KBa2PO in P4/mmm / mBJ / m$_{h}$* (harmonic average over directions): 0.443 m0
γ-indium monoselenide / r2SCANh / computed E$_{gap}$: 1.25 eV [experiment: band gap 1.25 eV (γ, single crystal, 298 K, PL peak energy, exfoliated multilayer flake about 20 nm thick, photoluminescence)]
intermetallic SrGdZn$_{2}$Ga$_{2}$ in P$\bar{3}$m1 / DFT-PBEsol / near-Fermi-level density of states (DOS, window half-width ≈ 0.2 eV): 0.398 states/eV per atom / spin polarization ratio near the Fermi energy: -3.34 % / polycrystalline shear modulus in the Voigt-Reuss-Hill approximation: 39.88 GPa / Young's modulus E in the Hill approximation: 96.51 GPa / elastic constant C$_{11}$: 141.5 GPa / elastic constant C$_{12}$: 22.66 GPa
magnesium mercury sulfide MgHgS$_{2}$ in Pmn2$_{1}$ / r2SCAN-L / atomic volume: 22.4 Å3/atom
HfZr$_{2}$S$_{3}$Se$_{3}$ in P3m1 / DFT (LDA) / formation energy from the elements: -1.53 eV/atom
SnGe2SiS8 in P-4, on the lattice of SnGe2SiSe8 / PBEsol+D3(BJ) / computed E$_{gap}$: 2.17 eV
GeSnS$_{2}$Se$_{2}$ in Cm / r2SCAN+rVV10 (remark: doubtful: it includes the strain energy of another functional's geometry) / formation energy from the elements: -0.36 eV/atom
gallium aluminum selenide GaAlSe$_{3}$ in R3c, fixed GaAlS$_{3}$ cell / hybrid DFT (HSE06) / computed E$_{g}$ (direct): 2.240 eV
mercury indium iodide HgInI in F$\bar{4}$3m / vdW-DF2 / m$_{e}$*: 0.46 m0
Ta$_{4}$SnC$_{2}$As in P$\bar{6}$m2 / MACE-MPA-0 (machine-learned potential) / bulk modulus: 214 GPa
SrGaPO in P3m1 / DFT-PBEsol / m$_{h}$* (harmonic average over directions): 0.253 m0 / polycrystalline shear modulus in the Voigt-Reuss-Hill approximation: 39.72 GPa / Young's modulus E in the Hill approximation: 101.0 GPa / elastic constant C$_{11}$: 145.7 GPa / elastic constant C$_{12}$: 48.69 GPa
PbSi5C4Ge2 in P3m1 / DFT (r2SCAN) (remark: without LO-TO splitting) / highest phonon wavenumber at q = 0 (without LO–TO splitting): 836 cm^-1
intermetallic NiSn in P6$_{3}$/mmc, fixed IrSn cell / BEEF-vdW / softest optical mode frequency at q = 0 (negative if unstable): 94.75 cm^-1
Nb2Au3 in Immm / vdW-DF2 / atomic volume: 19.4 Å3/atom
intermetallic Ta$_{5}$Rh in Cmmm / DFT (r2SCAN) / dimensionless electron–phonon coupling λ$_{el}$-ph: 0.467 / electronic mean free path at T = 300 K: 6.001 nm
titanium germanide Ti$_{3}$Ge in Cmcm / hybrid DFT (HSE06) / atomic volume: 15.9 Å3/atom
InGa$_{4}$N$_{4}$Sb in R3m / DFT (LDA) / formation energy from the elements: -0.55 eV/atom
calcium tin selenide CaSnSe$_{2}$ in R$\bar{3}$m, fixed SrSnSe$_{2}$ cell / DFT (r2SCAN) / computed E$_{g}$ (direct): 1.322 eV
Cu$_{2}$SnGeAs$_{4}$ in I$\bar{4}$ / DFT-PBEsol / atomic volume: 22.2 Å3/atom
Hf2Zr2CN3 in P4mm / DFT-PBEsol (remark: without LO-TO splitting) / highest phonon wavenumber at q = 0 (without LO–TO splitting): 580 cm^-1
intermetallic CaLaPdAu in Amm2 / WC / computed E$_{gap}$: 0.00 eV
LiCaN in P42/mmc / DFT (LDA) / m$_{h}$* (harmonic average over directions): 0.556 m0
Cs$_{2}$TaOF$_{5}$ in I4mm / hybrid DFT (HSE06) / computed E$_{g}$ (direct): 6.927 eV
Ge$_{3}$Si$_{11}$ in R3m, +0.8% uniaxial deformation along [1$\bar{1}$00] / DFT (r2SCAN) / atomic volume: 20.7 Å3/atom
HfRuCoSi in F-43m / DFT (LDA) / near-Fermi-level density of states (DOS, window half-width ≈ 0.2 eV): 0.664 states/eV per atom / mean magnitude of the group velocity on the Fermi surface: 2.728 10⁵ m/s / spin polarization ratio near the Fermi energy: 15.09 % / maximum atom-resolved spin moment: 0.575 μ_B
epsilon1-Cu3Ge in Pmmn, +3% biaxial strain in the (010) plane / SCAN / near-Fermi-level density of states (DOS, window half-width ≈ 0.2 eV): 0.271 states/eV per atom
beryllium zinc telluride BeZn$_{3}$Te$_{4}$ in P$\bar{4}$m2 / DFT-PBEsol / atomic volume: 26.4 Å3/atom
intermetallic La$_{3}$Fe$_{2}$RuCo$_{6}$ in C2/m / DFT (r2SCAN) / formation energy from the elements: 0.02 eV/atom
francium cadmium chloride FrCdCl$_{3}$ in Pm$\bar{3}$m, sheared by +1.5% between the [110] and [001] axes / r2SCAN+SOC / E(ε) − E(0): 0.334 meV per atom / stress in shear: 0.242 GPa
lanthanum calcium tin oxide La$_{2}$CaSnO$_{6}$ in R$\bar{3}$, fixed La$_{2}$PbSnO$_{6}$ cell / hybrid DFT (HSE06) / computed E$_{g}$ (direct): 5.382 eV
lead zinc sulfide PbZnS$_{2}$ in Pmn2$_{1}$, fixed HgZnS$_{2}$ cell / hybrid DFT (HSE06) (remark: doubtful: a control may not isolate what it is meant to, or may not be quite as described) / computed E$_{g}$ (direct): 2.126 eV
intermetallic MnFeZn$_{4}$ in P4/mmm, +0.8% uniaxial deformation along [100] / hybrid DFT (HSE06) / magnetic moment: 1.17 μB/atom